Calculated properties

Q: What does DFT (r2SCAN) give for RuIr (P4/mmm) ((001) in-plane biaxial strain of +2.25%)?
A: The DOS near EF (about ±0.2 eV) is 0.941 states/eV per atom, the average vF is 6.832 10⁵ m/s, the energy relative to the unstrained structure is 25.10 meV per atom and the mean in-plane stress (negative in compression) is 13.04 GPa.

Task: estimate the WC result for WO2 (P42/mnm) (lattice parameters set to RuO2 values).
Answer: DOS near EF (about ±0.2 eV) 0.763 states/eV per atom

Task: estimate the PBE+D3(BJ) result for HfSnSe3Te (Cm) ((100) in-plane biaxial strain of +1%).
Answer: DOS near EF (about ±0.2 eV) 0.328 states/eV per atom and mean in-plane stress (negative in compression) 0.896 GPa

Task: estimate the DFT (PBEsol) result for HfZrZn6 (I4mm) (lattice parameters set to HfZrAl6 values).
Answer: DOS near EF (about ±0.2 eV) 0.712 states/eV per atom

Task: estimate the r²SCAN+rVV10 result for PbH4 (Cmcm).
Answer: DOS near EF (about ±0.2 eV) 0.156 states/eV per atom

Q: What does DFT-LDA give for rock-salt HfN (+3% biaxial strain in (001), no Poisson relaxation)?
A: The DOS near EF (about ±0.2 eV) is 0.307 states/eV per atom, the average vF is 10.67 10⁵ m/s, the energy relative to the unstrained structure is 44.59 meV per atom and the mean in-plane stress (negative in compression) is 19.65 GPa.

Task: estimate the optB88-vdW result for PtNi3 (P2/m).
Answer: DOS near EF (about ±0.2 eV) 1.409 states/eV per atom, average vF 2.692 10⁵ m/s, spin polarisation near the Fermi level -56.19 % and maximum site-projected spin moment 0.683 μ_B

Task: estimate the DFT (PBE) result for CoCu2Ag (P2/m).
Answer: DOS near EF (about ±0.2 eV) 0.849 states/eV per atom, average vF 2.935 10⁵ m/s, spin polarisation near the Fermi level -63.79 % and maximum site-projected spin moment 1.556 μ_B